| Crystal | System | Theory | Remark | Result |
|---|---|---|---|---|
| 1L-GaSe on polar 1L-Al2Se3 (α-In2Se3 type) | (1×1)/(1×1) cell, lattice mismatch taken up by the polar layer, its dipole and fourfold-coordinated side facing GaSe | optB86b-vdW | not checked against measurements | absolute VBM position (referenced to the vacuum above) -4.952 eV; conduction band minimum relative to the top vacuum level -4.007 eV |
| a bilayer of MoSSe (S-Mo-Se from the bottom) on MoSSe (Se-Mo-S from the bottom) in AbA BcB stacking | under a vertical pressure of 8 GPa, sites lettered from the bottom, anions in capitals | r2SCAN+rVV10 | not checked against measurements | VBM at Γ relative to the vacuum level above -4.454 eV; proportion of the valence-band-edge state localised in layer 1 from the bottom 46 %; proportion of the valence-band-edge state localised in layer 2 from the bottom 55 %; CB edge position (K point) vs. top vacuum level -4.071 eV; contribution of layer 1 from the bottom to the conduction band minimum 100 %; contribution of layer 2 from the bottom to the conduction band minimum 0.00 % |
| monolayer InS (GaSe type) on monolayer SnSe2, parallel-stacked, AbC AbbA | stacking order: bottom → top, anions: uppercase, in-plane lattices: strained to match | optB86b-vdW | not checked against measurements | absolute VBM position (referenced to the vacuum above) -6.156 eV; conduction band minimum relative to the top vacuum level -5.413 eV |
| single SiSe sheet adopting the SnS crystal structure | relaxed from a polar initial structure | r2SCAN+rVV10 | not checked against measurements; another form is lower than the polar one | VBM at Γ relative to the vacuum level above -5.301 eV; E_CBM at wave vector 0.78 × ΓY w.r.t. the vacuum above the top surface -3.803 eV |
| WS2 multilayer of 6 layers in the AbA BcB CaC BcB AbA BcB stacking order | registry given bottom first, anions in caps | HSE06 on r2SCAN+rVV10 geometries | not checked against measurements | VBM at Γ relative to the vacuum level above -5.493 eV; proportion of the valence-band-edge state localised in layer 1 from the bottom 3 %; proportion of the valence-band-edge state localised in layer 2 from the bottom 20 %; proportion of the valence-band-edge state localised in layer 3 from the bottom 38 %; proportion of the valence-band-edge state localised in layer 4 from the bottom 27 %; proportion of the valence-band-edge state localised in layer 5 from the bottom 10 % |
| antiparallel (AP) GaSe-type InS on ZrSe2, stacked AbC BaaB from bottom to top | stacking order: bottom → top, anions: uppercase, in-plane lattices: strained to match | r2SCAN+rVV10 | not checked against measurements | VBM at Γ relative to the vacuum level above -6.126 eV; proportion of the valence-band-edge state localised in layer 1 from the bottom 100 %; proportion of the valence-band-edge state localised in layer 2 from the bottom 0.00 %; conduction band minimum at M relative to the top vacuum level -5.199 eV; contribution of layer 1 from the bottom to the conduction band minimum 99 %; contribution of layer 2 from the bottom to the conduction band minimum 1 % |
| bilayer of H-WSTe (S-W-Te from the bottom) on H-WSTe (Te-W-S from the bottom) in AbA BaB stacking | registry given bottom first, anions in caps | optB86b-vdW | not checked against measurements | absolute VBM position (referenced to the vacuum above) -3.841 eV; conduction band minimum relative to the top vacuum level -3.294 eV |
| single HfOI2 sheet adopting the NbOI2 crystal structure | relaxed from a polar initial structure | PBEsol with spin-orbit coupling | not checked against measurements; it has no polar well | VBM at Γ relative to the vacuum level above -5.537 eV; Γ-point CB edge position vs. top vacuum level -4.464 eV |
| a bilayer of ZrSSe (S-Zr-Se from the bottom) on SnSe2 in AbC BcA stacking | sites lettered from the bottom, anions in capitals, strained to a common lattice | HSE06 on r2SCAN+rVV10 geometries | not checked against measurements | VB maximum at 0.24 of the Γ-to-M segment (upper vacuum level set to zero) -6.479 eV; proportion of the valence-band-edge state localised in layer 1 from the bottom 100 %; proportion of the valence-band-edge state localised in layer 2 from the bottom 0.00 %; conduction band minimum at M relative to the top vacuum level -5.178 eV; contribution of layer 1 from the bottom to the conduction band minimum 61 %; contribution of layer 2 from the bottom to the conduction band minimum 39 % |
| bilayer of H-MoSTe (Te-Mo-S from the bottom) on H-MoSTe (S-Mo-Te from the bottom) in AbA CbC stacking | registry given bottom first, anions in caps | HSE06 on r2SCAN+rVV10 geometries | not checked against measurements | VBM at Γ relative to the vacuum level above -6.314 eV; proportion of the valence-band-edge state localised in layer 1 from the bottom 50 %; proportion of the valence-band-edge state localised in layer 2 from the bottom 50 %; E_CBM at wave vector 0.59 × ΓK w.r.t. the vacuum above the top surface -4.879 eV; contribution of layer 1 from the bottom to the conduction band minimum 50 %; contribution of layer 2 from the bottom to the conduction band minimum 50 % |
| parallel-aligned GaSe homobilayer with AbbA-BccB stacking order | compressed along the stacking direction at 4 GPa, stacking written bottom first, anions in caps | rev-vdW-DF2 with spin-orbit coupling | not checked against measurements | E_VBM relative to the top-surface vacuum level, at k = Γ + 0.18(K − Γ) -5.431 eV; proportion of the valence-band-edge state localised in layer 1 from the bottom 48 %; proportion of the valence-band-edge state localised in layer 2 from the bottom 52 %; Γ-point CB edge position vs. top vacuum level -4.320 eV; contribution of layer 1 from the bottom to the conduction band minimum 48 %; contribution of layer 2 from the bottom to the conduction band minimum 52 % |
| monolayer AlSe (GaSe type) on monolayer PtSe2, antiparallel-stacked, AbC AccA | stacking order: bottom → top, anions: uppercase, in-plane lattices: strained to match | HSE06 on r2SCAN+rVV10 geometries | not checked against measurements | E_VBM relative to the top-surface vacuum level, at k = Γ + 0.24(K − Γ) -5.835 eV; proportion of the valence-band-edge state localised in layer 1 from the bottom 67 %; proportion of the valence-band-edge state localised in layer 2 from the bottom 33 %; CBM with respect to the top-surface vacuum level (at 0.44 of the distance from Γ to M) -3.992 eV; contribution of layer 1 from the bottom to the conduction band minimum 97 %; contribution of layer 2 from the bottom to the conduction band minimum 3 % |
| bilayer of PtSSe (Se-Pt-S from the bottom) on H-MoTe2 in AbA CaB stacking | stacking order: bottom → top, anions: uppercase, in-plane lattices: strained to match | HSE06 on r2SCAN+rVV10 geometries | not checked against measurements | E_VBM(K) − E_vac (top side) -6.055 eV; proportion of the valence-band-edge state localised in layer 1 from the bottom 99 %; proportion of the valence-band-edge state localised in layer 2 from the bottom 1 %; E_CBM at wave vector 0.73 × ΓK w.r.t. the vacuum above the top surface -4.713 eV; contribution of layer 1 from the bottom to the conduction band minimum 11 %; contribution of layer 2 from the bottom to the conduction band minimum 89 % |
| bilayer of GaSe-type GaInSe2 (Se-In-Ga-Se from the bottom) on SnSe2 in AbC BccB stacking | stacking order: bottom → top, anions: uppercase, in-plane lattices: strained to match | optB86b-vdW | not checked against measurements | absolute VBM position (referenced to the vacuum above) -5.787 eV; conduction band minimum relative to the top vacuum level -5.177 eV |
| bilayer of SnSSe (S-Sn-Se from the bottom) on SnS2 in AbC AcB stacking | stacking order: bottom → top, anions: uppercase, in-plane lattices: strained to match | rev-vdW-DF2 | not checked against measurements | absolute VBM position (referenced to the vacuum above) -6.048 eV; conduction band minimum relative to the top vacuum level -5.350 eV |
| an α-In2Se3-type monolayer of Ga2SSe2 (S-Ga-Se-Ga-Se from the bottom) | relaxed from a polar start, fourfold metal below and sixfold above | PBEsol with spin-orbit coupling | not checked against measurements | VB maximum at 0.28 of the Γ-to-M segment (upper vacuum level set to zero) -5.854 eV; Γ-point CB edge position vs. top vacuum level -5.179 eV |